DFT results

Hf2MnB2(1 0 1) slab in P4/mbm, No. 127, thickness t = 4.4 Å | r²SCAN | work function Φ: 3.58 eV
Ti4CoSn(1 0 1) slab in P4/mcc, No. 124, thickness t = 4.0 Å | HSE | work function Φ: 4.13 eV
MnNi3(1 0 0) slab in I4/mmm, No. 139, thickness t = 3.5 Å | vdW-DF2 (remark: not the ground state) | work function Φ: 4.22 eV
Cr2Rh3Pt4 in C2/m, (001) surface, 22.9 Å film | LDA (remark: not the ground state) | work function Φ: 4.80 eV
WSeTe, Ga_W center in a sheet, 6.25% Ga substitution | GGA-PBEsol | work function Φ: 4.73 eV
SrMg5In6, slab model of the (010) surface, thickness ≈ 7 Å, indexed as {110} in the underlying tetragonal cell, Sn substituted for the outermost In | r²SCAN | work function Φ: 4.07 eV
Mg5Rh6Bi in Cmmm, (010) surface, 6.6 Å film | N12 | work function Φ: 4.07 eV
NiAu4Cu5(1 1 0) slab in P4/mmm, No. 123, thickness t = 8.2 Å | GGA-PBEsol | work function Φ: 5.02 eV